{"compound": "aqueous cleavage of the Si-O bond of Si(CH3)3-OSi(OH)3 (a cluster model of a silylated oxide or low-k film) by H2O2 (keeping its O-O bond)", "system": "associative pathway, 3 additional explicit waters, etchant concentration 1 mol/L", "method": "LC-ωPBE-D3(BJ)/SMD//B3LYP-D4", "remark": "this method missed its lab check", "Gibbs energy barrier at 25 °C (largest rise from the reactants or any minimum reached first) [kJ/mol]": 140.8, "log10 of the Eyring rate per bond in s⁻¹ (25 °C, 1 mol/L of etchant)": -11.9}
{"compound": "alpha-Ti", "space_group": "P63/mmc, #194", "system": "r2SCAN lattice parameters and atomic positions", "method": "PBEsol + Boltzmann transport with a constant mean free path", "remark": "the same calculation in r2SCAN missed its lab check; the lattice has imaginary phonons at 295 K in one or more functionals", "ordinary weak-field Hall coefficient at 295 K (negative if electron-like) (field along a) [×10⁻¹⁰ m³/C]": -1.90, "ordinary weak-field Hall coefficient at 295 K (negative if electron-like) (field along c) [×10⁻¹⁰ m³/C]": 0.509, "ordinary weak-field Hall coefficient at 295 K (negative if electron-like) (averaged over directions) [×10⁻¹⁰ m³/C]": -1.10}
{"compound": "Al(C₅H₅)(N(CH3)2)2 adsorbed on the RhAl(110) slab with both Al and Rh in its terminating layer", "method": "RPBE//rev-vdW-DF2", "remark": "the same calculation in rev-vdW-DF2 missed its lab check; some starts fell apart, so it may be short-lived", "formation energy (against Al(N(CH3)2)2Cp(g)) [eV]": -0.30, "formation energy (against Al(s), CH4(g), NH3(g) and H2(g)) [eV]": 10.67}
{"compound": "post-reaction complex for the gas-phase ligand metathesis WOF4 + AlH3 → WH(O)F3 + AlH2F", "system": "calculated as a singlet", "method": "ωB97X-V", "F-Al distance (additional bond between the two reactants) [Å]": 1.88, "F-Al Mayer bond order (additional bond between the two reactants)": 0.49, "total Hirshfeld charge on the first reactant's atoms [e]": -0.08}
{"compound": "perovskite SrTiO3:Ba (3 Ba_Sr per 4 f.u.)", "system": "lowest arrangement found, (001) film at 0% biaxial strain, space group Pm, pseudocubic axes a ≤ b", "method": "r²SCAN+rVV10", "remark": "not checked against measurements; for one orientation of the dopants", "lattice constant a [Å]": 3.978, "lattice constant b [Å]": 3.978, "lattice constant c [Å]": 3.977, "volume per formula unit [Å³]": 62.93, "mean bond angle at the anions that join octahedra [degrees]": 173.1, "largest deviation of a cell angle from 90° [degrees]": 0.1}
{"compound": "amorphous indium zinc oxide with an atomic In:Zn ratio of 1:2", "system": "Zn atom (with a share of the trapped electrons; neighbours O at 1.92, 1.96 and 2.02 Å; nearest metal In at 2.67 Å; 1.98 Å from the defect) at an O vacancy (charge 0; the missing O was bonded to 2 In and 2 Zn; nearest metals In at 2.0 Å, Zn at 2.0 Å, Zn at 2.1 Å, In at 2.4 Å and Zn at 3.4 Å)", "method": "r2SCAN", "remark": "a learned potential made the glass; it may ionize in a larger cell", "gain of s electrons in the atom's sphere (relative to the same atom without the defect)": 0.05}
{"compound": "amorphous SiO2 with 4.1 Si-CH3 per nm²", "system": "etch step (*O)3Si(CH3) + HF(g) → (*O)3SiF + CH4(g) (HF replacing CH3), at a site where one Si atom starts bonded to O at 1.62, O at 1.64, O at 1.67, C at 1.85 Å, 1.45 nm² cell", "method": "RPBE//r²SCAN+rVV10", "remark": "r2SCAN+rVV10 missed its lab check on barriers; may include the release of crowding strain; one patch of a glass that a learned potential made; one site of one small amorphous model", "activation barrier (from the adsorbed state) [eV]": 1.90, "transition-state energy (relative to the separated reactants) [eV]": 1.72, "reverse barrier (from the adsorbed products) [eV]": 3.33}
{"compound": "As2 La1 Ru2", "space_group": "I4/mmm, #139", "system": "r2SCAN lattice parameters and atomic positions", "method": "PBEsol", "mean Fermi velocity [×10⁵ m/s]": 5.03}
{"compound": "amorphous In-Zn oxide (In:Zn = 1:3)", "system": "O atom (bonded to 1 In and 3 Zn at 1.95 to 2.17 Å), defect-free, quenched sample 1", "method": "LAK on r²SCAN geometries", "remark": "such values missed their lab check; a learned potential made the glass", "quadrupole coupling C_Q of ¹⁷O [MHz]": -1.26}
{"compound": "CO/AlN(10-10), clean surface", "system": "undissociated, 1.08 molecules/nm²", "method": "r²SCAN+rVV10", "shortest bond from adsorbate C to surface Al [Å]": 2.15, "largest change in C-O bond length on adsorption [Å]": 0.004}
{"compound": "4H-SiC", "space_group": "P63mc, #186", "system": "H(i) center, 4H polytype, charge -1, C3v symmetry, local vibrational mode: the highest of 2", "method": "r2SCAN", "harmonic wavenumber [cm-1]": 1494, "harmonic wavenumber (96-site cell, one k-point) [cm-1]": 1496, "harmonic wavenumber (D in place of the defect's H) [cm-1]": 1097}
{"compound": "Pd at the Σ13 (510)[001] symmetric tilt grain boundary in bcc Mo", "system": "one solute atom per 0.76 nm²", "method": "r2SCAN", "remark": "only its sign was checked against measurements", "Rice-Wang change in the work of separation per solute atom (negative if embrittling) (solute at its most stable site on either fracture surface) [eV]": -1.28, "change in the work of separation per area (solute at its most stable site on either fracture surface) [J/m²]": -0.27}
{"compound": "Al3 Ni1", "space_group": "Pnma, #62", "system": "Ni(i) center", "method": "r²SCAN + transition-state theory with r²SCAN vibrations", "remark": "this method missed its lab check on diffusion in compounds", "log10 of the defect's own diffusion coefficient in cm²/s at 300 °C (along c)": -13.9}
{"compound": "wurtzite AlN with Y on 16.7% of the cation sites", "system": "(0001) film at +1% biaxial strain, one quasi-random Al40Y8N48 cell", "method": "LDA", "remark": "not checked against measurements", "longitudinal sound speed along c at open circuit [km/s]": 8.99}
{"compound": "perovskite compound GdScO3", "system": "epitaxial (001) film, -2% in-plane biaxial strain, P21/m symmetry, axes a_pc ≤ b_pc", "method": "r²SCAN+rVV10", "remark": "not checked against measurements", "lattice constant a [Å]": 3.870, "lattice constant b [Å]": 3.870, "lattice constant c [Å]": 4.024, "volume per formula unit [Å³]": 60.20, "mean bond angle at the anions that join octahedra [degrees]": 141.1, "largest deviation of a cell angle from 90° [degrees]": 2.9}
{"compound": "bond scission of adsorbed SiH2F2 that gives SiH2F* and F* on rhodium (211)", "method": "RPBE//rev-vdW-DF2", "remark": "it probably has a faster way to split; only an estimate, as no saddle converged; a reactant or product has no intact minimum", "energy of the transition state relative to the gas-phase reactant [eV]": -0.13}